Calculated properties

crystal & case & theory & remark & result \\
\hline
amorphous Ta2O5 with 4.7 OH per nm² & reaction O-H* + MoCl5 → O-MoCl4* + HCl at a full inhibitor layer of trimethoxy(propyl)silane (bound by Si(nPr)(OMe)3 + H* → SiC5H13O2* + CH4O; 1.6 per nm²), less one molecule per cell,, 1.27 nm² cell, gas at 10 Pa & transition-state theory on HSE06-D3(BJ)//r²SCAN+rVV10 & not checked against measurements; one patch of a glass that a learned potential made; the slab has a lower form; with estimated vibrations & Arrhenius activation energy Ea with the adsorbed state as initial state, T = 400 °C 0.51 eV; lg(k/s⁻¹) for the reaction starting from the adsorbed state, 400 °C 9.4; log10 kr (reverse reaction, kr in s⁻¹) at 400 °C 8.0; log10 of the reaction probability per surface collision at 400 °C 0.0 \\
clean (110) surface of tungsten & reaction MoCl5 → MoCl4* + Cl* at a full inhibitor layer of octylphosphonic acid (bound by OctPO3H2 → PC8H18O3* + ½ H2; 5.4 per nm²), less one molecule per cell,, 1.48 nm² surface unit cell, gas-phase pressure of 10 Pa & transition-state theory on r²SCAN+rVV10 & not checked against measurements; an inhibitor lifts off the surface, over an unknown barrier; from a constrained structure, not a true saddle; includes a rearrangement of the surface; other bonds change too; the adsorbed precursor is ionized, so this holds only at about one per cell; the inhibitors move aside, over an unknown barrier; the reference layer relaxed to a lower form; the top may be a constrained point on the way into the layer; the top may be too high; with estimated vibrations & Arrhenius activation energy Ea with the adsorbed state as initial state, T = 400 °C 0.64 eV; log10 of the frequency factor for reaction of the adsorbed molecule in s⁻¹ at 400 °C 11.8; lg(k/s⁻¹) for the reaction starting from the adsorbed state, 400 °C 7.0 \\
a-Si3N4 slab terminated by NH2 (4.3 nm⁻²) and NH (4.3 nm⁻²) & reaction [C8H17O3P]H* + Hf(NMe2)4 → [C8H17O3P]Hf(NMe2)3* + HNMe2 (Hf(NMe2)4 = tetrakis(dimethylamido)hafnium) at a full inhibitor layer of octylphosphonic acid (bound by OctPO3H2 + NH2* → PC8H18O3* + NH3; 4.3 per nm²), in-plane cell area 1.16 nm² & HSE06-D3(BJ)//r²SCAN+rVV10 & not checked against measurements; from a constrained structure, not a true saddle; its edge-sharing tetrahedra may be unusually reactive; one patch of a glass that a learned potential made; the slab has a lower form & ETS − E(separated reactants) 3.90 eV; activation barrier relative to the adsorbed state 4.49 eV \\
OH-terminated amorphous HfO2 (6.7 OH nm⁻²) & reaction C2H5S* + H2O → EtSH + OH* at a full inhibitor layer of ethanethiol (bound by EtSH + OH* → C2H5S* + H2O; 3.3 per nm²), in-plane cell area 1.19 nm² & ωB97M-V//r²SCAN+rVV10 & r2SCAN+rVV10 missed its lab check on layers' densities and losses; one patch of a glass that a learned potential made; the reference surface relaxed to a lower form; the saddle may be that of another motion & activation barrier relative to the adsorbed state 0.81 eV; ETS − E(separated reactants) 0.08 eV \\
clean (100)-oriented TiN surface & reaction [C6H5N]H* + AlHMe2 → [C6H5N]AlHMe* + CH4 (AlHMe2 = hydridodimethylaluminium) at a full inhibitor layer of aniline (bound by aniline → C6H6N* + ½ H2; 4.5 per nm²), 1.78 nm² surface unit cell, gas-phase pressure of 10 Pa & transition-state theory on rev-vdW-DF2//r²SCAN+rVV10 & not checked against measurements; from a constrained structure, not a true saddle; the top may be a constrained point on the way into the layer; with estimated vibrations & lg(k/s⁻¹) for the reaction starting from the adsorbed state, 250 °C 1.7; log10 kr (reverse reaction, kr in s⁻¹) at 250 °C -2.5; log10 of the reaction probability per surface collision at 250 °C -13.6 \\
bare Ru(10-10) & reaction [C6H5N]H* + Hf(NMe2)4 → [C6H5N]Hf(NMe2)3* + HNMe2 (Hf(NMe2)4 = tetrakis(dimethylamido)hafnium) at a full inhibitor layer of aniline (bound by aniline → C6H6N* + ½ H2; 3.3 per nm²), 0.92 nm² cell, gas at 10 Pa & transition-state theory on optB88-vdW//r²SCAN+rVV10 & not checked against measurements; crowded by its periodic images; its electronic state is in doubt; r2SCAN+rVV10's magnetism here may be an artefact; with estimated vibrations & log10 of net reaction events per site per second at 150 °C, disregarding competing reactions -9.4; log10 of net reaction events per site per second at 250 °C, disregarding competing reactions -8.9; log10 of net reaction events per site per second at 350 °C, disregarding competing reactions -8.5 \\
amorphous MoO3 slab with a surface OH density of 4.1 per nm², modeling the native oxide on molybdenum & reaction [C2H3O2]* + MoCl5 → Cl* + [C2H3O2]MoCl4* at a full inhibitor layer of acetic acid (bound by AcOH + OH* → C2H3O2* + H2O; 4.1 per nm²), less one molecule per cell,, in-plane cell area 1.46 nm² & rev-vdW-DF2//r²SCAN+rVV10 & not checked against measurements; a structure isn't fully relaxed; one patch of a glass that a learned potential made; the reference layer relaxed to a lower form & reaction energy from the separated reactants to the adsorbed products -0.66 eV \\
Si(100)-(2×1) with H-Si-Si-H surface dimers (one H per dimer atom) & reaction Si-H* + Hf(OiPr)4 → Si-OiPr* + HfH(OiPr)3 (Hf(OiPr)4 = tetraisopropoxohafnium), 2.36 nm² surface unit cell, gas-phase pressure of 10 Pa & transition-state theory on r²SCAN+rVV10 & this method missed its lab check on sticking probabilities & Arrhenius activation energy Ea with the adsorbed state as initial state, T = 250 °C 0.92 eV; log10 of the frequency factor for reaction of the adsorbed molecule in s⁻¹ at 250 °C 11.9; lg(k/s⁻¹) for the reaction starting from the adsorbed state, 250 °C 3.0; log10 kr (reverse reaction, kr in s⁻¹) at 250 °C 6.9; log10 of the reaction probability per surface collision at 250 °C -10.1 \\